According to r2SCAN+rVV10, a top Li atom (originally bonded to 5 F) carrying 1 OH (the surface has 1 F fewer) on LiF (100) surface (1.18 nm² cell) has a Li Bader charge of 0.91 e, a sum of the Bader charges of the ligands of -0.88 e, a Δz of the Li atom (positive outward) of 0.00 Å, a bond length from the Li atom to its nearest bonded surface atom of 1.94 Å and a number of surface atoms still bonded to the Li atom of 4.